DFT results

Within r²SCAN+rVV10//rev-vdW-DF2, SiH3N(CH3)2* → N(CH3)2* + SiH3* on the (111) face of NiSi, Ni/Si-terminated, with 1.9 acac nm⁻² preadsorbed (1.54 nm² cell, acac: acetylacetonate) (remark: the same calculation in rev-vdW-DF2 missed its lab check on clean surfaces' barriers; an adsorbed state may be short-lived; no saddle, and the path may rise further) is found to have a top of the proposed energy profile, referenced to the adsorbed reactant of 0.59 eV.
A substitutional Mg impurity at the Ta site in ditantalum carbide [P-3m1, no. 164] was studied in PBEsol on r²SCAN geometries (remark: not checked against measurements), where its defect formation energy of dissolved Mg, chemical potentials fixed by bulk Mg and bulk Ta equals 2.51 eV.
A surface Ru atom (bonded to H and 9 Ru, and to Ru of the adsorbate; 1.2 Å below the adsorbate-free surface's top heavy atom) beside intact adsorbed (benzene)(1,3-cyclohexadiene)ruthenium on (2×2)-O_hcp/Ru(0001) at θ_O = 0.25 (θ = 0.99 nm⁻²) was studied in r²SCAN ΔSCF on r²SCAN+rVV10 geometries (remark: its lab check passed, but had no case like this; partly dissociated, with a bond stretched by over 18%; at best metastable, as a reacted form is lower), where its binding energy of the Ru 3d5/2 photoemission line (zero at the Fermi level, calibrated using one measured line) equals 279.50 eV, its Ru 3d5/2 binding energy shift relative to the substrate peak equals -0.50 eV, its Ru 3d5/2 BE shift from the substrate line (initial-state part only) equals -0.46 eV and its Ru 3d5/2 final-state shift vs. the substrate line equals -0.04 eV.
Within HSE, Pb on Mo's site in 3R-MoS2 [R3m] (with the pure elements as reservoirs) (remark: a hybrid suits this metal reservoir poorly; not checked against measurements) is found to have a defect formation energy E^f for a mid-gap Fermi level of 6.77 eV, a stable charge state q at midgap E_F of -1 e, a defect formation energy of the 0 charge state for E_F at the valence band edge of 7.15 eV, a defect formation energy of the -1 charge state for E_F at the valence band edge of 7.42 eV and a defect formation energy of the -2 charge state for E_F at the valence band edge of 8.14 eV.
Within ωB97M-V/SMD//B3LYP-D4 with no outer waters, [Mg(C2H4NO2)(OH)(H2O)3] in aqueous solution (octahedral, singlet, ligand bound by 1 amine N and 1 carboxyl O; ligand, in any protonation state: glycinate) is found to have a HOMO level of -9.845 eV, a lowest unoccupied molecular orbital (LUMO) energy (state may be diffuse) of 0.599 eV, a solvation free energy (continuum model) of -179.0 kJ mol⁻¹ and a total dipole moment of 9.76 D.
Within r²SCAN + T-matrix, a substitutional H impurity at the O site in IGZO [R3m, no. 160] (ordered model, O site coordinated by 1 Ga and 3 Zn, charge state +1) (remark: not checked against measurements; the defect's scattering is probably a little low; a charged defect's resonance can depend on the cell's size; the real, disordered material conducts heat much less well) is found to have a lowest phonon resonance frequency (sharp or broad resonance) in the scattering phase shifts of 2.4 THz.
Within PBEsol on HSE06 geometries, Sr on Hf's site next to W on Hf's site in monoclinic HfO2 [P21/c] (charge -1, spin 1/2, about C1 symmetry) is found to have a total spin population on the Hf atoms of 0.06 electrons, a total spin population on the O atoms of 0.28 electrons, a total spin population on the Sr atoms of 0.00 electrons and a total spin population on the W atoms of 0.66 electrons.
A complex of a substitutional La impurity at the Zr site and a substitutional La impurity at the Zr site in ordered Hf0.5Zr0.5O2 [Pc, no. 7] (polar orthorhombic phase, Hf and Zr in alternate (001) planes, charge -1, spin 1/2, about C1 symmetry, nucleus: Zr with 7 O at 2.02 to 2.28 Å, 2.12 Å from the atom with the most spin) was studied in PBEsol on HSE06 geometries (remark: this charge is never the stable one; the isotropic part lacks core polarization), where its ⁹¹Zr dipolar hyperfine term T (A∥ = a_iso + 2T) equals -0.79 MHz.
Within dielectric-dependent r²SCAN hybrid on r²SCAN geometries, N_Si at the C-core 90° Shockley partial in the basal plane of carborundum [P6_3mc, no. 186] (4H polytype, Burgers vector 1/3⟨1-100⟩, line along ⟨11-20⟩, glide plane (0001), core structure: glide set, with the double-period reconstruction, one defect per 12.3 Å of line) (remark: the same calculation in r2SCAN missed its lab check in Si) is found to have a defect–dislocation binding energy at midgap E_F, q = 0 at the core and q = +1 in the bulk, positive for attraction of 1.91 eV.
An ordered monolayer of the sulfonic acid C10H5F17O3S (R-SO3H → RSO3* + H*, R = 1H,1H,2H,2H-perfluorodecyl, H* on a surface anion) on bare anatase TiO2(101) was studied in rev-vdW-DF2 (remark: not checked against measurements; a small difference, which magnifies errors), where its grafting energy per additional molecule between grafting densities of 2.07 and 2.58 nm⁻² (negative = favourable) equals -2.7 eV and its grafting energy per additional molecule between grafting densities of 2.58 and 3.45 nm⁻² (negative = favourable) equals -2.3 eV.
SiH3F(ads) → SiH2F(ads) + H(ads) on HfSi(210) (Si termination, b < c < a setting) was studied in RPBE//rev-vdW-DF2, where its activation barrier relative to the adsorbed reactant equals 0.32 eV and its E_TS relative to the gas-phase reactant equals -0.45 eV.
An O atom (bonded to 2 Ga and 2 Zn; 2.81 Å from the defect) at an O vacancy (charge 0; the missing O was bonded to 3 Ga; nearest metals Ga at 1.5 Å, Ga at 1.6 Å, Ga at 2.3 Å, Ga at 3.4 Å and Ga at 3.4 Å) in amorphous GaZnO_x (Ga/Zn = 5/1) was studied in r²SCAN (remark: not checked against measurements; a learned potential made the glass; with the core hole its sign may differ), where its O 1s binding energy shift in the initial-state approximation, relative to the O mean in the pristine film equals 0.13 eV and its initial-state chemical shift of the O 1s XPS binding energy from the same atom's defect-free value equals 0.01 eV.